Ni₆Sc₂Si (space group #12), (001)-oriented surface, film thickness 10.7 Å
functional: r2SCAN+rVV10
surface energy γ: 2.07 J/m2

CuAg₂Mg (space group #225), (110)-oriented surface, film thickness 4.4 Å
functional: MACE-MPA-0 (machine-learned potential)
surface energy γ: 0.78 J/m2

Ni₂Fe₃Mn₂ (space group #12), (100)-oriented surface, film thickness 9.9 Å
functional: PBEsol
remark: not the ground state; doubtful
surface energy γ: 3.14 J/m2

ZrPt7Si2 (space group I4/mmm), (100) surface, 6.0 Å film
functional: HSE06
remark: doubtful: it includes the strain energy of another functional's geometry
surface energy γ: 2.06 J/m2

Ni₇Mo₆ (space group #166), (10-11)-oriented surface, film thickness 12.1 Å
functional: TM
remark: doubtful: it includes the strain energy of another functional's geometry
surface energy γ: 3.34 J/m2

Al₄Zn₄Mg₅ (space group #87), (101)-oriented surface, film thickness 11.3 Å
functional: PBEsol
surface energy γ: 0.94 J/m2

Ti₄N₅ (space group #87), (100)-oriented surface, film thickness 9.9 Å
functional: HSE06
remark: doubtful: it includes the strain energy of another functional's geometry
surface energy γ: 1.43 J/m2

GaInTe₃ (space group #5), (100)-oriented surface, film thickness 12.8 Å
functional: WC
remark: doubtful: it includes the strain energy of another functional's geometry
surface energy γ: 0.30 J/m2

TaZr₂Si₂ (space group #127), (100)-oriented surface, film thickness 17.1 Å
functional: PBEsol
surface energy γ: 2.81 J/m2

PtRu₆ (space group #166), (0001)-oriented surface, film thickness 15.4 Å
functional: PBEsol
surface energy γ: 2.75 J/m2

YSc2N (space group R-3m), (11-20) surface, 9.7 Å film
functional: r2SCAN
surface energy γ: 1.27 J/m2

ZrTi2Mn (space group P4/mmm), (110) surface, 4.2 Å film
functional: PET-OMat-S (machine-learned potential)
surface energy γ: 1.51 J/m2

AlAgZr (space group #63), (010)-oriented surface, film thickness 8.0 Å
functional: HSE06
remark: doubtful: it includes the strain energy of another functional's geometry
surface energy γ: 1.39 J/m2

AgHS (space group #40), (110)-oriented surface, film thickness 8.6 Å
functional: r2SCAN
surface energy γ: 0.17 J/m2

Ni₂Ru₅ (space group #166), (11-20)-oriented surface, film thickness 6.6 Å
functional: PET-OMat-S (machine-learned potential)
surface energy γ: 2.50 J/m2

Ni2CuAl (space group Pmmm), (110) surface, 8.2 Å film
functional: r2SCAN
surface energy γ: 1.82 J/m2